First-principles data

With DFT (PBEsol), we obtain for an aluminum-on-germanium substitution (site 4 of 8) in C1 Ge8 Sn1 in Cm (1 of 24 replaced) a density of states within about 0.4 eV of the Fermi energy of 0.151 states/eV per atom.

With BEEF-vdW, we obtain for the (10-10) surface plane of Ca3 Ga3 Ge2 Rh1 in P-62m (slab thickness = 5.9 Å) a density of states within about 0.2 eV of the Fermi energy of 1.029 states/eV per atom.

With DFT (PBEsol), we obtain for a tellurium-on-chlorine substitution in Cl1 Cs2 I5 Nb1 in I4mm (1 of 4 replaced) an energy of substitution of 1.6 eV.

Calculations on Ba2 H6 Mg1 in P-3m1 with r2SCAN meta-GGA yield an E_f of -0.6 eV atom⁻¹.

With HSE06 hybrid DFT, we obtain for zinc metatitanate (ZnTiO₃) in Cmc2₁ an atomic volume of 11 Å^3/atom.

Calculations on a bismuth-on-silicon substitution (4-fold site) in Pd4 Si3 Sr2 Zn1 in P-4m2 (1 of 12 replaced) with r2SCAN-L (remark: doubtful: it includes the strain energy of another functional's geometry) yield an energy of substitution of 0.2 eV.

With PET-OMat-S (machine-learned potential), we obtain for Ag3 Co1 Cu2 in P3m1 an atomic volume of 15 Å^3/atom.

Calculations on the (100) surface of IrAsTe in P21/c (12.4 Å film) with DFT (PBEsol) yield a VBM depth below vacuum of 4.8 eV.

Calculations on MgYAuAg in F-43m with r2SCAN meta-GGA yield an atomic volume of 21 Å^3/atom.

Calculations on Mg1 Se4 Te1 Zn4 in Imm2 with r2SCAN meta-GGA yield an electron effective mass of 0.14 m_e.

With HSE06 hybrid DFT, we obtain for a neutral Se vacancy in Cd3ZnS2Se2 in Amm2 (32-atom cell) a calculated width of the largest electronic gap close to EF of 1.032 eV and a calculated gap between the highest occupied and lowest unoccupied levels of 0.000 eV.

Calculations on a neutral gold vacancy defect (next to 3 Au, 3 In and 6 Pd) in Au3 In2 Pd4 in C2/m (36-atom simulation cell) with r2SCAN+D3(BJ)-ATM yield a density of states within about 0.4 eV of the Fermi energy of 0.345 states/eV per atom.

Calculations on Ag3 Cu3 Pt1 in Cmcm with EAM (force field) yield an atomic volume of 14 Å^3/atom.

With DFT (PBEsol), we obtain for a (11-20)-oriented film of C1 Mo2 Ta1 (roughly 8 angstroms thick, using the ordered phase's crystallographic axes, outermost molybdenum atoms replaced by chromium) a mean nearest-neighbour (NN) spacing of 2.180 angstrom, a height difference Δz between the highest and lowest atoms of 5.877 angstrom and a shortest interatomic distance between a substituted site and the remainder of the film of 1.960 angstrom.

Calculations on C2 Hf3 N3 Ti2 in Imm2 with r2SCAN meta-GGA yield an E_f of -1.6 eV atom⁻¹.

Calculations on a silicon-on-zinc substitution in Ti₂ZnN MAX phase (doped with 25% silicon) with WC yield a density of states within about 0.4 eV of the Fermi energy of 0.522 states/eV per atom.